{"formula": "Al,Gd-codoped polar orthorhombic (Pca2_1) Hf0.5Zr0.5O2 with Al on 6.25% and Gd on 6.25% of the cation sites and compensating vacancies on 3.12% of the O sites", "case": "fully relaxed, single Hf14Zr14Al2Gd2O62 SQS", "xc": "DFT-PBEsol", "remark": "linear only in small fields", "mean static permittivity (at fixed strain)": 27.8, "static permittivity along the long axis a (at fixed strain)": 21.5, "static permittivity along b (at fixed strain)": 27.9, "static permittivity along the polar axis c (at fixed strain)": 34.0}
{"formula": "P42/nmc-phase ZrO2 with 3.12% La and 3.12% Ga cation substitution, compensated by vacancies on 1.56% of the O sites", "case": "fully relaxed, single Zr30LaGaO63 SQS", "xc": "r2SCAN+rVV10", "remark": "this method missed its lab check", "mean static permittivity (at fixed strain)": 43.5, "lowest principal static permittivity (at fixed strain)": 21.5, "middle principal static permittivity (at fixed strain)": 49.1, "highest principal static permittivity (at fixed strain)": 60.0}
{"formula": "monoclinic ZrO2 of space group P21/c doped with La at a 6.25% cation-site fraction and H at a 3.12% anion-site fraction", "case": "fully relaxed, single Zr30La2O62H2 SQS", "xc": "DFT-HSE06", "mean static permittivity (at fixed strain)": 20.0, "lowest principal static permittivity (at fixed strain)": 16.9, "middle principal static permittivity (at fixed strain)": 20.9, "highest principal static permittivity (at fixed strain)": 22.2}
{"formula": "perovskite CaTiO3 supercell of 8 formula units with 2 Ti replaced by Sc and 1 O removed", "case": "most stable configuration found, fully relaxed, P1 symmetry, pseudocubic a ≤ b ≤ c, clamped single-domain values at 0 K", "xc": "DFT-PBEsol", "remark": "the same calculation in r2SCAN+rVV10 missed its lab check; the cell is polar, so this may be a frozen ferroelectric's response; r2SCAN+rVV10 overestimates undoped CaTiO3's permittivity", "mean static permittivity": 53.2, "static permittivity along a": 61.1, "static permittivity along b": 62.6, "static permittivity along c": 36.0}